GGA-PBE predicts that MnFeAs (P6̄2m, hexagonal) (ε_biax = -3% in the (101̄0) plane) has a magnetic moment per atom of 1.47 μB per atom.
r2SCAN+rVV10 gives CrFeCl3Br3 (R3) (remark: doubtful) an effective mass of electrons of 4.83 m0.
MACE-MPA-0+D3(BJ) (machine-learned potential) gives HfVO₄ (P4̄m2, tetragonal) a lowest zone-centre optic mode frequency (negative when imaginary) of -161.6 cm⁻¹.
HSE06@PBE predicts that SnGe₃O₈ (Cmmm, orthorhombic) (uniaxial strain ∥ [010]: +1.2%) has a calculated direct band gap of 2.918 eV.
LAK predicts that a sheet of GeSe (+0.8% uniaxial strain in its plane, at right angles to a shortest lattice vector) has a calculated bandgap energy of 2.62 eV.
r²SCAN gives Lu₂YSc₃O₉ (P3m1, trigonal) (ε_biax = +1.5% in the (0001) plane) a calculated direct band gap of 4.255 eV.
MACE-MPA-0 (machine-learned potential) predicts that Co₂PtPd₃Ni₆ (Pmm2, orthorhombic) has a lowest zone-centre optic mode frequency (negative when imaginary) of 77.51 cm⁻¹.
GFN1-xTB (tight binding) predicts that wurtzite InAs (P63mc) has a bulk modulus B0 of 53 GPa. When InAs (zincblende, F-43m) is measured, the bulk modulus is 57.9 GPa.
DFT-LDA predicts that Al₂TaNbO₈ (Cm, monoclinic) (ε_biax = +1.5% in the (001) plane) has a calculated bandgap energy of 3.54 eV.
optB88-vdW gives SnTiTe₄ (P3̄m1, trigonal) (remark: doubtful: it includes the strain energy of another functional's geometry) a formation energy per atom of -0.37 eV atom⁻¹.
PBE+D3(BJ) gives Ga₈TeSe₇ (P3m1, trigonal) (uniaxial strain ∥ [112̄0]: +1%) a unit cell dimension a of 3.816 Å, a unit-cell parameter c of 31.92 Å, a ρ_calc of 5.077 g/cc, an average nearest-neighbour interatomic distance of 2.473 Å, a smallest first-neighbour distance of tellurium of 2.611 Å and a distance from Te to its farthest first-shell neighbor of 2.614 Å.
HSEsol gives TiSi₂O₆ (C222, orthorhombic) (uniaxial strain ∥ [010]: -1.6%) a calculated direct band gap of 5.953 eV.
GGA-PBEsol predicts that HfZrTi₂O₈ (Cm, monoclinic) (uniaxial strain ∥ [010]: -3%) has a lowest zone-centre optic mode frequency (negative when imaginary) of 96.65 cm⁻¹, a mean high-frequency relative permittivity of 4.897 and a long-wavelength index of refraction (isotropic average) of 2.213.
AM05 gives RhPtAl2 (P4/mmm) (remark: doubtful: it includes the strain energy of another functional's geometry) a formation energy per atom of -1.00 eV atom⁻¹.
WC predicts that Cs₂Ga₂Br₃F₃ (R3m, rhombohedral) (remark: doubtful) has a hole effective mass mh* harmonically averaged over directions of 0.809 m0.
PBE+D3(BJ) gives MgSnO₂ (P4mm, tetragonal) a unit cell dimension a of 3.865 Å, a unit-cell parameter c of 4.577 Å, a ρ_calc of 4.251 g/cc and an average nearest-neighbour interatomic distance of 2.055 Å.
PET-OMat-S (machine-learned potential) predicts that Pb3S2Se (I4/mmm) (-0.5% biaxial strain in the (001) plane) has a strain energy Es of 0.576 meV per atom and an avg. in-plane stress (+ = tension) of -0.663 GPa.
r2SCAN+rVV10 gives corundum-type In2O3 (R-3c) a calculated direct band gap of 1.552 eV. Measurements on In2O3 (bixbyite, Ia-3) find an optical gap of 3.71 eV.
revPBE predicts that In2AlN2As (Pm) (+0.8% biaxial strain in the (010) plane) has a density of states within about 0.4 eV of the Fermi energy of 0.129 states/eV per atom.
GGA-PBEsol gives MoCrC₂ (P3̄m1, trigonal) an in-plane ρ0 × λ (⊥ c) of 10.62 10⁻¹⁶ Ω m² and a ρ × λ parallel to the c axis of 10.49 10⁻¹⁶ Ω m².
r²SCAN gives Sr₂AlNbO₆ (P4/mmm, tetragonal) (ε_biax = -1% in the (100) plane) a calculated bandgap energy of 0.83 eV.
GGA-PBEsol gives beta-Si₃N₄ (P6₃/m, hexagonal) (at a pressure of 10 GPa) a static dielectric constant ε0 of 8.1. In experiments on Si3N4 (P63/m) at ambient pressure, the static permittivity is 7.9 (ceramic, hot-pressed, at 10 GHz).
AM05 predicts that antifluorite Li₂S (Fm3̄m, cubic) (ε_biax = +1% in the (001) plane) has a strain energy Es of 0.879 meV per atom and an avg. in-plane stress (+ = tension) of 0.908 GPa.
PBE0 predicts that BeZn₃S₄ (R3m, rhombohedral) has a calculated direct band gap of 4.597 eV.